First-principles data

- Cu (111), bare, tetrakis(dimethylamido)hafnium adsorbed on a full inhibitor layer of HCOOH (bound by HCOOH → CHO2* + ½ H2; 6.7 per nm²), less one molecule per cell,, supercell area 1.48 nm², p_gas = 10 Pa: transition-state theory on r²SCAN+rVV10 (remark: not checked against measurements; the inhibitors move aside, over an unknown barrier; with estimated vibrations) log10 of the equilibrium fractional coverage by the intact molecule at 250 °C, ignoring reactions -5.4
- amorphous In-Ga-Zn oxide (In:Ga:Zn = 1:1:2), O atom (bonded to 2 In and 1 Zn; to 3 In without the defect; 2.62 Å from the defect) at interstitial H (charge -1; as a hydroxyl; nearest metals Zn at 2.4 Å, Zn at 2.5 Å, Zn at 2.6 Å, In at 2.8 Å and Zn at 3.1 Å): HSE06 on r²SCAN geometries (remark: such values missed their lab check; a learned potential made the glass; it may ionize in a larger cell; metals trap two of the electrons, and in HSE06 such forms are almost never as stable as charge +1) ¹⁷O NMR quadrupolar coupling parameter C_Q 5.46 MHz
- free-standing (0001) film of 4 cation layers cut from hexagonal (P-3m1) La2O3, Miller indices referred to a 3.9 × 3.9 × 6.1 Å cell, clean surface: r²SCAN+rVV10 (remark: not checked against measurements) in-plane surface stress τ in the direction of the 3.93 Å cell vector (positive in tension) 3.04 N/m, in-plane surface stress normal to the 3.93 Å lattice vector (positive = tensile) 3.03 N/m, absolute off-diagonal component of the surface stress tensor, with one axis along the 3.93 Å cell edge 0.00 N/m
- one adsorbed Ru atom on the bare (100) surface of TaC: r²SCAN+rVV10 (remark: this method missed its lab check on barriers) hopping barrier along the easiest diffusion direction 0.160 eV
- monoclinic hafnium dioxide in P2₁/c, Fe_Hf center, charge 0, spin 2, about C1 symmetry, nucleus: Hf with 7 O at 2.04 to 2.23 Å, 3.13 Å from the atom with the most spin: DD-PBE0 on HSE06 geometries (remark: the ground state is unsure) atomic spin population (Voronoi partitioning) 0.002 electrons
- the gas-phase dissociative ionization e⁻ + Mo(C4H6)(CO)4 → Mo(CO)4 + 1,3-C4H6⁺ + 2 e⁻, ligand: butadiene: ωB97M-V//ωB97X-D3(BJ) (remark: not checked against measurements) 0 K thermochemical threshold energy 10.89 eV
- [Ru(NH₃)₄(H₂O)₂]³⁺ complex in water, octahedrally coordinated, doublet spin state: B3LYP-D4/C-PCM with no outer waters harmonic wavenumber of the highest-frequency mode 3793 1/cm
- substitutional F at the O site in amorphous InGaZnO₄, at an O site with original bond lengths of 1.83 and 1.85 Å (Ga–O) and 1.96 Å (Zn–O), EF at the CBM, relative to ½F₂ and ½O₂: HSE06 (relaxed in HSE06) (remark: a learned potential made the glass; not checked against measurements; one site in one model; the ion has left its site, so it's more like an interstitial near a neutral vacancy) formation energy of the defect in the -1 charge state 0.92 eV
- zeta-niobia, Siᵢ center: HSE06 (remark: a lower state may be missing; this method missed its lab check on levels) ZPL energy for hole capture by the +3 charge state 3.31 eV, lattice relaxation energy for hole capture by the +3 charge state 1.04 eV, average vibrational quantum for hole capture by a center of charge +3 83 meV, S (Huang–Rhys, lower bound) for h⁺ capture at q = +3 12.5, classical barrier height Eb for nonradiative h⁺ capture at q = +3 1.24 eV, luminescence peak if a centre of charge +3 captures a hole radiatively 2.27 eV
- gaseous TiCl3(OCH2CF3)⁺, doublet, rearranged, cation of: trichloro(2,2,2-trifluoroethoxo)titanium: ωB97X-D3(BJ) energy of zero-point vibrations 1.428 eV
- Ga(C₄H₁₀O)Cl₃ crystal (C₄H₁₀O: SMILES CCOCC), molecular solid, space group: P21/c, formula units per primitive cell: 4, packing: hypothetical, from the Al analog: rev-vdW-DF2 (remark: this method missed its lab check on differences between like compounds) ΔZPE of sublimation -1.6 kJ mol⁻¹
- aqueous-phase reaction of H₃PO₄ with Si(SiH₃)F₂-SiH₃ (Si cluster model) that breaks the Si-Si bond, associative pathway, 3 additional explicit waters, etchant concentration 1 mol/L: LC-ωPBE-D3(BJ)/SMD//B3LYP-D4 (remark: this method missed its lab check) Δ‡G at 25 °C (greatest increase from the reactants or any preceding local minimum) 103.0 kJ mol⁻¹, log10 k (Eyring, per bond, k in s⁻¹, 25 °C, 1 M etchant) -5.3
- Mo(110) with half a monolayer of O adsorbed at three-fold hollows in a (2×1) pattern, Cl atom (in Cl3MoO; bonded to Mo) of reacted MoOCl4 (split into Cl3MoO (on Mo and O) and Cl (on Mo)), surface concentration Γ = 0.89 nm⁻²: PBEsol ΔSCF on r²SCAN+rVV10 geometries (remark: not checked against measurements; other products may be lower) ΔBE(Cl 2p3/2) vs. Cl bonded to Mo in MoOCl₄(g) (adsorbate-free surface work function Φ added) -3.16 eV
- reaction MoCp2* + H* → Mo(Cp)* + CpH* on Si-terminated Mo3Si(110): harmonic transition-state theory on RPBE//rev-vdW-DF2 (remark: the saddle is only one stage's, and another may be higher; DFT didn't follow the whole path) lg(kf/s⁻¹) at 200 °C, site-normalised, unit coverages 10.2, lg(kf/s⁻¹) at 300 °C, site-normalised, unit coverages 10.8, lg(kf/s⁻¹) at 400 °C, site-normalised, unit coverages 11.2, log10 of the reverse rate constant in s⁻¹ at 300 °C, per site at unit coverages -3.1
- hydrogenated amorphous carbon (a-C:H) with 36% H (modelled as C96H54), one NH3 molecule, at one cell's lowest site, centred 2.12 Å from the nearest atom of the undisturbed glass, closest contact H to C 2.11 Å, at rest: r²SCAN+rVV10 (remark: the glass is a bond-switching model; for the intact gas, which may also react with the glass) 7th highest harmonic normal-mode frequency of the gas species with the glass network fixed 350 1/cm, 8th highest harmonic normal-mode frequency of the gas species with the glass network fixed 320 1/cm, 9th highest harmonic normal-mode frequency of the gas species with the glass network fixed 260 1/cm, 10th highest harmonic normal-mode frequency of the gas species with the glass network fixed 250 1/cm, 11th highest harmonic normal-mode frequency of the gas species with the glass network fixed 170 1/cm, 12th highest harmonic normal-mode frequency of the gas species with the glass network fixed 110 1/cm
- free-standing monolayer 1H-MoS₂ with three empty S columns encircling one ring and one adsorbed Bi atom: HSE06+rVV10 on r²SCAN+rVV10 geometries (remark: the same calculation in r2SCAN+rVV10 missed its lab check) adsorption energy at the most stable site, relative to the isolated atom (positive = bound) 4.31 eV, energy of the transition state for crossing the sheet, with the free atom as zero -2.96 eV, energy of the lowest-energy site referenced to the adatom on the pristine sheet -3.94 eV, transition-state energy for passing through the sheet, relative to an adatom on the pristine sheet -2.59 eV
- gas-phase dissociative electron attachment e⁻ + SiF3(OMe) → SiF3 + OCH3⁻: B2GP-PLYP-D3(BJ)//ωB97X-D3(BJ) (remark: not checked against measurements) 0 K thermochemical threshold energy 3.87 eV
- CN at an sulfur site in freestanding monolayer 2H-WS₂: HSE06 stable charge state at midgap Fermi level 0.00 e, maximum stable defect charge q_max 1 e, smallest stable q (signed) -1 e
- diamond cubic silicon in Fd3̄m, Naᵢ migration, path: the lowest for long-range travel, charge +1: HSE06 (remark: the same calculation in r2SCAN missed its lab check) ΔVm (> 0 if the migration barrier rises under compression) 3.4 Å³, strain derivative of the migration barrier for biaxial strain in the (001) plane (tensile positive) -26 meV/%, (∂Em/∂ε)_min over orientations, uniaxial stress along [110], tension positive -50 meV/%, upper limit over orientations of the slope of hopping barrier versus tensile strain, uniaxial loading along [110] 26 meV/%
- diamond-cubic Ge in Fd-3m, Be on Ge's site, at the measured lattice, charge -2: r2SCAN (remark: such values missed their lab check; one k-point can split like atoms by about 0.3 eV) Ge 2p ΔBE (initial state, defective minus perfect crystal, 4-atom average at 2.2 Å from the defect center) -0.94 eV, Ge 2p ΔBE (initial state, defective minus perfect crystal, 9-atom average at 3.9 Å from the defect center) -0.47 eV, Ge 2p ΔBE (initial state, defective minus perfect crystal, 3-atom average at 4.0 Å from the defect center) -0.48 eV
- NH₂/NH-terminated a-Si₃N₄ (4.3 NH₂ nm⁻², 4.3 NH nm⁻²), etch step (*N)3SiF + HF(g) → (*N)2SiF2 + *NH (HF breaking the Si-N back bond), Si site with initial bond lengths Si-F 1.61 Å and Si-N 1.74, 1.74, 1.75 Å, breaking the 1.75 Å bond, 1.16 nm² cell: transition-state theory on HSE06-D3(BJ)//r²SCAN+rVV10 (remark: r2SCAN+rVV10 missed its lab check on barriers; its edge-sharing tetrahedra may be unusually reactive; one patch of a glass that a learned potential made; one site of one small amorphous model; the surface is metastable, as it has a lower form) log base 10 of the number of barrier crossings per second per open site from the gas at 250 °C and 1 Torr -10.4, log base 10 of the number of barrier crossings per second per open site from the gas at 600 °C and 1 Torr -5.2, log10 of the rate constant in s⁻¹ for reaction from the adsorbed state at 25 °C -19.9, log10 of the rate constant in s⁻¹ for reaction from the adsorbed state at 250 °C -6.2, log10 of the rate constant in s⁻¹ for reaction from the adsorbed state at 600 °C 1.1
- a-Al₂O₃ with an OH site density of 7.2 sites/nm², MoOCl4 adsorbed on a full inhibitor layer of acetylacetone (enol) (bound by Hacac + OH* → C5H7O2* + H2O; 3.6 per nm²), lateral cell area: 1.11 nm²: r²SCAN+rVV10 (remark: not checked against measurements; one patch of a glass that a learned potential made; the adsorbed precursor is ionized, so this holds only at about one per cell; the slab has a lower form) energy of molecular adsorption, with negative values meaning bound -0.93 eV
- a-In-Zn-O (cation ratio In:Zn = 1:1), In atom (bonded to 5 O at 2.07 to 2.18 Å), no defects, quench #1: r2SCAN (remark: such values missed their lab check, which had only other elements; a learned potential made the glass) QCC C_Q for In-115 91 MHz, EFG asymmetry parameter η 0.63
- InIrLi₂ in F4̄3m: r²SCAN + Boltzmann transport (remark: this method missed its lab check) phonon-limited electrical resistivity at 295 K 7.60 μΩ cm, phonon-limited electrical resistivity at 373 K 9.84 μΩ cm, phonon-limited electrical resistivity at 673 K 18.4 μΩ cm
- gaseous InHF2: r²SCAN+rVV10 dimerisation energy per dimer, negative if bound -2.23 eV
- dicobalt hexacarbonyl tert-butylacetylene adsorbed on α-cristobalite SiO2(101) with 4.9 Si-CH3 per nm², molecular adsorption, coverage 0.61 nm⁻²: rev-vdW-DF2//r²SCAN+rVV10 (remark: not checked against measurements) adsorption energy E_ads (negative = exothermic) -0.51 eV
- gallium(III) arsenide in F4̄3m, stretched along [221], otherwise unconstrained: r2SCAN ε_trans along [11̄0] at ε_axial = +1% -0.1 %, ε_trans along [11̄0] at ε_axial = +2.5% -0.2 %, ε_trans along [11̄0] at ε_axial = +5% -0.3 %, ε_trans along [11̄0] at ε_axial = +7.5% -0.3 %, ε_trans along [11̄0] at ε_axial = +10% -0.4 %, ε_trans along [11̄0] at ε_axial = +12.5% -0.3 %
- bare TiN(100), reaction MoF6 → MoF5* + F* at a full inhibitor layer of bis(dimethylamino)dimethylsilane (bound by SiMe2(NMe2)2 → SiC4H12N* + C2H6N*; 1.1 per nm²), less one molecule per cell,, 1.78 nm² cell, gas at 10 Pa: transition-state theory on r²SCAN+rVV10 (remark: not checked against measurements; a higher saddle may lie on the way; the rate leaves out the wait in a deeper state, so may be far too fast; with estimated vibrations) Arrhenius activation energy for reaction from the adsorbed state (400 °C) 0.98 eV, log₁₀ of the Arrhenius prefactor for the surface reaction starting from the adsorbed state, in s⁻¹, at 400 °C 13.2, common logarithm of the forward reaction rate coefficient (per second, from the adsorbed state) at 400 °C 5.9, log10 kr (reverse reaction, kr in s⁻¹) at 400 °C -6.9, log10 of the reaction probability per impingement at T = 400 °C 0.0
- reactant complex for gas-phase abstraction from PtCl₂(CO)₂ by SiH₃ to give PtCl(CO)₂ and SiH₃Cl, doublet spin state: ωB97M-V//ωB97X-D3(BJ) (remark: not checked against measurements; strong spin-orbit coupling is left out) enthalpy at 298 K with respect to the infinitely separated reactants -76.8 kJ mol⁻¹
- amorphous mixed oxide of indium, gallium and zinc in the atomic proportions 1:3:6, O atom (bonded to 4 Zn; 3.21 Å from the defect) at interstitial H (charge +1; as a hydroxyl; nearest metals Zn at 2.2 Å, Zn at 2.4 Å, Zn at 2.4 Å, Ga at 2.6 Å and Zn at 2.8 Å): HSE06 on r²SCAN geometries (remark: such values missed their lab check; a learned potential made the glass; includes a lasting rearrangement of the glass; the sign means little, as η is near 1) ¹⁷O NMR quadrupolar coupling parameter C_Q 2.30 MHz
- wurtzite aluminum nitride, Sb_Al center, q = +2, defect density 1×10²⁰ cm⁻³, without phonon-carrier scattering, orientational average: PBEsol (partly with r²SCAN force constants) + T-matrix and Boltzmann transport (remark: the same calculation in r2SCAN missed its lab check on dopants that give free carriers; the defect's scattering is probably a little low) κL at 200 K 155 W m⁻¹ K⁻¹, κL at 400 K 94.3 W m⁻¹ K⁻¹, κL at 600 K 68.9 W m⁻¹ K⁻¹
- CH3CH2CHC adsorbed on Si-terminated CoSi2(111): RPBE//rev-vdW-DF2 (remark: the same calculation in rev-vdW-DF2 missed its lab check) formation energy (reference species: CH₄(g), H₂(g)) 4.79 eV